| formula | symmetry | system | method | remark | result |
|---|---|---|---|---|---|
| Ga₃Al₂P₄Sb | R3m | under biaxial strain of -0.75% in the (112̄0) plane | PBEsol | - | reflectance (589 nm) 36.87 %; real refractive index (589 nm) 4.060; optical extinction coefficient at a wavelength of 589 nm 0.345; real refractive index (193 nm) 1.155; optical extinction coefficient at a wavelength of 193 nm 2.686 |
| B2 TiRu | Pm3̄m | uniaxial strain ∥ [111]: -0.5% | r2SCAN | - | reflectance (589 nm) 59.49 %; real refractive index (589 nm) 5.704; optical extinction coefficient at a wavelength of 589 nm 3.374; real refractive index (193 nm) 0.848; optical extinction coefficient at a wavelength of 193 nm 2.874 |
| CdGeSe | P3m1 | - | r²SCAN+rVV10 | - | reflectance (589 nm) 69.70 %; real refractive index (589 nm) 3.045; optical extinction coefficient at a wavelength of 589 nm 4.882; real refractive index (193 nm) 0.908; optical extinction coefficient at a wavelength of 193 nm 1.832 |
| LaBiS | P4/nmm | - | PBEsol | doubtful | reflectance (589 nm) 35.74 %; real refractive index (589 nm) 2.363; optical extinction coefficient at a wavelength of 589 nm 1.844 |
| IrB2 | Pmmn | at 20 GPa | TASK | - | reflectance (589 nm) 55.44 %; real refractive index (589 nm) 2.880; optical extinction coefficient at a wavelength of 589 nm 3.286; real refractive index (193 nm) 2.227; optical extinction coefficient at a wavelength of 193 nm 1.838 |
| TiZrCN | P4mm | - | PBEsol | doubtful: two programs disagree under PBEsol | reflectance (589 nm) 32.04 %; optical extinction coefficient at a wavelength of 589 nm 1.591 |
| Pb₂HfNbSe₆ | P4/mmm | - | optB86b-vdW | - | reflectance (589 nm) 48.44 %; real refractive index (589 nm) 2.891; optical extinction coefficient at a wavelength of 589 nm 2.699; real refractive index (193 nm) 1.235; optical extinction coefficient at a wavelength of 193 nm 1.457 |
| TiSe₅ | Cmcm | under biaxial strain of +1.2% in the (010) plane | mBEEF | - | reflectance (589 nm) 46.28 %; real refractive index (589 nm) 2.404; optical extinction coefficient at a wavelength of 589 nm 2.512; real refractive index (193 nm) 1.014; optical extinction coefficient at a wavelength of 193 nm 1.430 |